Computed values

With DD-PBE0 on HSE06 geometries, we obtain for Mn_Mg in magnesium oxide MgO [Fm-3m] (charge +2, spin 3/2, about Oh symmetry, nucleus: Mg with 6 O at 2.06 to 2.13 Å, 3.0 Å from the atom with the most spin, mean of 12 alike) a magnesium-25 quadrupole coupling constant eQV_zz/h of -2.03 MHz and a Voronoi atomic spin population ρ of 0.002 electrons.